DFT results

r2SCAN gives LiCuPb2Cl6 in R3, No. 146 (remark: doubtful) an orientationally averaged effective hole mass (harmonic average) of 4.677 m₀.
r2SCAN gives ZnAc2O4 in I4/mmm, No. 139 an orientationally averaged effective hole mass (harmonic average) of 0.703 m₀.
r2SCAN gives Li2O in Pnma (-1.5% uniaxial strain along [001]) an orientationally averaged effective hole mass (harmonic average) of 1.567 m₀.
rev-vdW-DF2 gives LaFCl2 in R3m (at 8 GPa) an orientationally averaged effective hole mass (harmonic average) of 0.866 m₀.